Simulation summary

formula & system & method & ²⁷Al C$_{Q}$ [MHz] & integrated spin magnetization in the atom's Voronoi volume [electrons] \\
\hline
α-Al$_{2}$O$_{3}$ & Hf$_{\mathrm{Al}}$-Zr$_{\mathrm{Al}}$, charge -1, spin 1/2, about C1 symmetry, nucleus: Al with 6 O at 1.82 to 1.99 Å, 3.5 Å from the atom with the most spin & r2SCAN on HSE06 geometries & -3.92 & 0.005 \\